Computed values

amorphous In-Ga mixed oxide with a molar In-to-Ga ratio of 1:2, In atom (bonded to 5 O; 2.63 Å from the defect) at interstitial H (charge -1; as a hydroxyl; nearest metals Ga at 2.4 Å, Ga at 2.4 Å, Ga at 2.5 Å, In at 2.6 Å and Ga at 3.1 Å) by r2SCAN (remark: not checked against measurements; a learned potential made the glass; metals trap two of the electrons, and in HSE06 such forms are almost never as stable as charge +1; includes a lasting rearrangement of the glass; without the cell's charged background, about 0.2 eV higher per unit of positive charge; with the core hole its sign may differ) => initial-state In 1s binding-energy shift (relative to its element's mean in the defect-free film) -0.19 eV, initial-state In 1s binding-energy shift (relative to the same atom without the defect) 0.12 eV
amorphous In-Ga oxide (In:Ga = 1:1), In atom (with a share of the trapped electrons; neighbours O at 2.09, 2.11, 2.16 and 2.56 Å; nearest metal In at 2.79 Å; 4.7 Å from the defect) at interstitial H (charge -1; as a hydroxyl; nearest metals Ga at 2.6 Å, In at 2.7 Å, In at 2.9 Å, In at 2.9 Å and Ga at 2.9 Å) by r2SCAN (remark: not checked against measurements; a learned potential made the glass; metals trap two of the electrons, and in HSE06 such forms are almost never as stable as charge +1; without the cell's charged background, about 0.2 eV higher per unit of positive charge; with the core hole its sign may differ) => initial-state In 1s binding-energy shift (relative to its element's mean in the defect-free film) 0.21 eV, initial-state In 1s binding-energy shift (relative to the same atom without the defect) 0.23 eV
amorphous In-Ga mixed oxide with a molar In-to-Ga ratio of 1:5, In atom (with a share of the trapped electrons; neighbours O at 2.10, 2.19, 2.23 and 2.28 Å; nearest metal Ga at 2.62 Å; 4.56 Å from the defect) at interstitial H (charge -1; as a hydroxyl; nearest metals Ga at 2.5 Å, Ga at 2.5 Å, Ga at 2.6 Å, Ga at 2.6 Å and Ga at 3.0 Å) by r2SCAN (remark: not checked against measurements; a learned potential made the glass; metals trap two of the electrons, and in HSE06 such forms are almost never as stable as charge +1; without the cell's charged background, about 0.2 eV higher per unit of positive charge; with the core hole its sign may differ) => initial-state In 1s binding-energy shift (relative to its element's mean in the defect-free film) -0.32 eV, initial-state In 1s binding-energy shift (relative to the same atom without the defect) -0.53 eV
amorphous indium gallium zinc oxide with an atomic ratio of In:Ga:Zn = 5:1:3, In atom (bonded to 5 O; to 6 O without the defect; 2.74 Å from the defect) at an O vacancy (charge +2; the missing O was bonded to 2 In and 2 Zn; nearest metals Zn at 2.4 Å, In at 2.6 Å, Zn at 2.6 Å, In at 2.7 Å and In at 3.3 Å) by r2SCAN (remark: not checked against measurements; a learned potential made the glass; includes a lasting rearrangement of the glass; without the cell's charged background, about 0.2 eV higher per unit of positive charge; with the core hole its sign may differ) => initial-state In 1s binding-energy shift (relative to its element's mean in the defect-free film) 0.03 eV, initial-state In 1s binding-energy shift (relative to the same atom without the defect) 0.10 eV
amorphous indium gallium zinc oxide with an atomic ratio of In:Ga:Zn = 1:2:1, In atom (bonded to 5 O; to 6 O without the defect; 2.41 Å from the defect) at an O vacancy (charge 0; the missing O was bonded to 2 In and 1 Ga; nearest metals Zn at 1.5 Å, Ga at 1.8 Å, In at 2.2 Å, In at 2.4 Å and In at 3.7 Å) by r2SCAN (remark: not checked against measurements; a learned potential made the glass; with the core hole its sign may differ) => initial-state In 1s binding-energy shift (relative to its element's mean in the defect-free film) 0.30 eV, initial-state In 1s binding-energy shift (relative to the same atom without the defect) 0.42 eV
amorphous form of In₂O₃, In atom (bonded to 6 O; 2.03 Å from the defect) at an O vacancy (charge +2; the missing O was bonded to 3 In; nearest metals In at 2.0 Å, In at 2.1 Å, In at 2.2 Å, In at 3.4 Å and In at 3.6 Å) by r2SCAN (remark: not checked against measurements; a learned potential made the glass; without the cell's charged background, about 0.2 eV higher per unit of positive charge; with the core hole its sign may differ) => initial-state In 1s binding-energy shift (relative to its element's mean in the defect-free film) 0.17 eV, initial-state In 1s binding-energy shift (relative to the same atom without the defect) 0.14 eV
amorphous indium gallium zinc oxide with an atomic ratio of In:Ga:Zn = 3:2:1, In atom (bonded to 6 O; 3.99 Å from the defect) at an O vacancy holding one H (charge -1; as H on metal; the missing O was bonded to 2 In, 1 Ga and 1 Zn; nearest metals Zn at 1.8 Å, Ga at 2.0 Å, In at 2.2 Å, In at 2.6 Å and In at 3.3 Å) by r2SCAN (remark: not checked against measurements; a learned potential made the glass; it may ionize in a larger cell; metals trap two of the electrons, and in HSE06 such forms are almost never as stable as charge +1; includes a lasting rearrangement of the glass; without the cell's charged background, about 0.2 eV higher per unit of positive charge; with the core hole its sign may differ) => initial-state In 1s binding-energy shift (relative to its element's mean in the defect-free film) 0.17 eV, initial-state In 1s binding-energy shift (relative to the same atom without the defect) -0.01 eV
amorphous indium gallium zinc oxide with an atomic ratio of In:Ga:Zn = 3:1:1, In atom (bonded to 5 O; 3.46 Å from the defect) at interstitial H (charge -1; as H on metal; nearest metals In at 1.8 Å, In at 2.3 Å, In at 2.7 Å, In at 3.0 Å and Ga at 3.2 Å) by r2SCAN (remark: not checked against measurements; a learned potential made the glass; usually not the lowest form at this charge; without the cell's charged background, about 0.2 eV higher per unit of positive charge; with the core hole its sign may differ) => initial-state In 1s binding-energy shift (relative to its element's mean in the defect-free film) -0.45 eV, initial-state In 1s binding-energy shift (relative to the same atom without the defect) -0.01 eV
amorphous indium gallium zinc oxide with an atomic ratio of In:Ga:Zn = 4:1:1, In atom (bonded to 5 O; 3.50 Å from the defect) at an O vacancy with one H 3.6 Å away (charge -1; as H on metal; the missing O was bonded to 2 In, 1 Ga and 1 Zn; the metals nearest to the vacant site are Zn at 1.8 Å, In at 1.8 Å, Zn at 2.5 Å, In at 2.7 Å and In at 3.5 Å) by r2SCAN (remark: not checked against measurements; a learned potential made the glass; it may ionize in a larger cell; metals trap two of the electrons, and in HSE06 such forms are almost never as stable as charge +1; without the cell's charged background, about 0.2 eV higher per unit of positive charge; with the core hole its sign may differ) => initial-state In 1s binding-energy shift (relative to its element's mean in the defect-free film) 0.11 eV, initial-state In 1s binding-energy shift (relative to the same atom without the defect) 0.14 eV
amorphous indium gallium zinc oxide with an atomic ratio of In:Ga:Zn = 2:1:3, In atom (bonded to 6 O; 3.67 Å from the defect) at interstitial H (charge -1; as H on metal; nearest metals Zn at 1.7 Å, In at 1.9 Å, Zn at 2.9 Å, Zn at 3.4 Å and Ga at 3.5 Å) by r2SCAN (remark: not checked against measurements; a learned potential made the glass; usually not the lowest form at this charge; includes a lasting rearrangement of the glass; without the cell's charged background, about 0.2 eV higher per unit of positive charge; with the core hole its sign may differ) => initial-state In 1s binding-energy shift (relative to its element's mean in the defect-free film) -0.41 eV, initial-state In 1s binding-energy shift (relative to the same atom without the defect) -0.34 eV
amorphous In-Zn mixed oxide with a molar In-to-Zn ratio of 1:5, In atom (bonded to 5 O and 1 H; to 6 O without the defect; 2.27 Å from the defect) at an O vacancy holding one H (charge -1; as H on metal; the missing O was bonded to 1 In and 3 Zn; nearest metals Zn at 1.9 Å, Zn at 2.0 Å, Zn at 2.1 Å, In at 2.6 Å and Zn at 3.1 Å) by r2SCAN (remark: not checked against measurements; a learned potential made the glass; metals trap two of the electrons, and in HSE06 such forms are almost never as stable as charge +1; without the cell's charged background, about 0.2 eV higher per unit of positive charge; with the core hole its sign may differ) => initial-state In 1s binding-energy shift (relative to its element's mean in the defect-free film) 0.11 eV, initial-state In 1s binding-energy shift (relative to the same atom without the defect) 0.23 eV
amorphous In-Zn mixed oxide with a molar In-to-Zn ratio of 1:1, In atom (bonded to 5 O; 3.20 Å from the defect) at an O vacancy with one H 2.2 Å away (charge -1; as H on metal; the missing O was bonded to 2 In and 1 Zn; the metals nearest to the vacant site are In at 1.6 Å, In at 1.8 Å, Zn at 2.3 Å, In at 3.2 Å and In at 3.3 Å) by r2SCAN (remark: not checked against measurements; a learned potential made the glass; the structure isn't a minimum in HSE06; it may ionize in a larger cell; metals trap two of the electrons, and in HSE06 such forms are almost never as stable as charge +1; without the cell's charged background, about 0.2 eV higher per unit of positive charge; with the core hole its sign may differ) => initial-state In 1s binding-energy shift (relative to its element's mean in the defect-free film) 0.02 eV, initial-state In 1s binding-energy shift (relative to the same atom without the defect) -0.27 eV
amorphous In-Ga mixed oxide with a molar In-to-Ga ratio of 2:1, In atom (bonded to 5 O; 3.74 Å from the defect) at an O vacancy holding one H (charge +1; as H on metal; the missing O was bonded to 2 In and 2 Ga; nearest metals Ga at 1.8 Å, In at 2.2 Å, Ga at 2.3 Å, In at 2.4 Å and Ga at 3.4 Å) by r2SCAN (remark: not checked against measurements; a learned potential made the glass; the structure isn't a minimum in HSE06; without the cell's charged background, about 0.2 eV higher per unit of positive charge; with the core hole its sign may differ) => initial-state In 1s binding-energy shift (relative to its element's mean in the defect-free film) 0.15 eV, initial-state In 1s binding-energy shift (relative to the same atom without the defect) -0.01 eV
amorphous indium gallium zinc oxide with an atomic ratio of In:Ga:Zn = 2:1:2, In atom (bonded to 5 O; to 6 O without the defect; 2.61 Å from the defect) at an O vacancy (charge +2; the missing O was bonded to 3 In and 1 Zn; nearest metals Zn at 2.0 Å, In at 2.2 Å, In at 2.6 Å, Zn at 2.8 Å and In at 3.2 Å) by r2SCAN (remark: not checked against measurements; a learned potential made the glass; without the cell's charged background, about 0.2 eV higher per unit of positive charge; with the core hole its sign may differ) => initial-state In 1s binding-energy shift (relative to its element's mean in the defect-free film) -0.17 eV, initial-state In 1s binding-energy shift (relative to the same atom without the defect) 0.23 eV
amorphous In-Zn mixed oxide with a molar In-to-Zn ratio of 2:1, In atom (bonded to 5 O; 2.91 Å from the defect) at interstitial H (charge +1; as a hydroxyl; nearest metals In at 2.7 Å, In at 2.8 Å, Zn at 2.8 Å, In at 2.9 Å and In at 3.1 Å) by r2SCAN (remark: not checked against measurements; a learned potential made the glass; without the cell's charged background, about 0.2 eV higher per unit of positive charge; with the core hole its sign may differ) => initial-state In 1s binding-energy shift (relative to its element's mean in the defect-free film) -0.19 eV, initial-state In 1s binding-energy shift (relative to the same atom without the defect) 0.02 eV
amorphous In-Zn oxide (In:Zn = 5:1), In atom (bonded to 5 O and 1 H; to 6 O without the defect; 2.12 Å from the defect) at an O vacancy holding one H (charge +1; as H on metal; the missing O was bonded to 3 In and 1 Zn; nearest metals In at 2.1 Å, In at 2.2 Å, In at 2.6 Å, Zn at 3.3 Å and In at 3.4 Å) by r2SCAN (remark: not checked against measurements; a learned potential made the glass; without the cell's charged background, about 0.2 eV higher per unit of positive charge; with the core hole its sign may differ) => initial-state In 1s binding-energy shift (relative to its element's mean in the defect-free film) -0.07 eV, initial-state In 1s binding-energy shift (relative to the same atom without the defect) 0.32 eV